{"formula": "Pd solute in Pt at 900 K", "xc": "r2SCAN meta-GGA", "ΔG_seg at grain boundaries [eV]": -0.027, "minimum segregation energy [eV]": -0.053, "excess volume per solute atom [Å3]": -0.528}
{"formula": "Nb solute in Cu at 750 K", "xc": "r2SCAN meta-GGA", "ΔG_seg at grain boundaries [eV]": -0.681, "minimum segregation energy [eV]": -0.826, "excess volume per solute atom [Å3]": 8.15}
{"formula": "Be solute in Ag at 800 K", "xc": "r2SCAN meta-GGA", "ΔG_seg at grain boundaries [eV]": -0.557, "minimum segregation energy [eV]": -0.863, "excess volume per solute atom [Å3]": -7.07}
{"formula": "Zr solute in Ni at 600 K", "xc": "r2SCAN meta-GGA", "ΔG_seg at grain boundaries [eV]": -1.10, "minimum segregation energy [eV]": -1.24, "excess volume per solute atom [Å3]": 9.91}
{"formula": "K solute in Al at 400 K", "xc": "r2SCAN meta-GGA", "ΔG_seg at grain boundaries [eV]": -1.83, "minimum segregation energy [eV]": -2.53, "excess volume per solute atom [Å3]": 22.2}
{"formula": "Pd solute in Ni at 700 K", "xc": "r2SCAN meta-GGA", "ΔG_seg at grain boundaries [eV]": -0.388, "minimum segregation energy [eV]": -0.669, "excess volume per solute atom [Å3]": 5.12}
{"formula": "Sr solute in Cu at 550 K", "xc": "r2SCAN meta-GGA", "ΔG_seg at grain boundaries [eV]": -1.96, "minimum segregation energy [eV]": -2.33, "excess volume per solute atom [Å3]": 20.6}
{"formula": "S solute in Cu at 900 K", "xc": "r2SCAN meta-GGA", "ΔG_seg at grain boundaries [eV]": -0.905, "minimum segregation energy [eV]": -1.27, "excess volume per solute atom [Å3]": 3.91}
{"formula": "Ca solute in Ag at 700 K", "xc": "r2SCAN meta-GGA", "ΔG_seg at grain boundaries [eV]": -0.444, "minimum segregation energy [eV]": -0.700, "excess volume per solute atom [Å3]": 10.4}
{"formula": "Ca in Cu at 600 K", "xc": "r2SCAN meta-GGA", "ΔG_seg at grain boundaries [eV]": -1.34, "minimum segregation energy [eV]": -1.51, "excess volume per solute atom [Å3]": 14.2}
{"formula": "S solute in Ag at 550 K", "xc": "r2SCAN meta-GGA", "ΔG_seg at grain boundaries [eV]": -0.496, "minimum segregation energy [eV]": -0.754, "excess volume per solute atom [Å3]": 1.37}
{"formula": "Pd in Ag at 750 K", "xc": "r2SCAN meta-GGA", "ΔG_seg at grain boundaries [eV]": -0.030, "minimum segregation energy [eV]": -0.025, "excess volume per solute atom [Å3]": -3.04}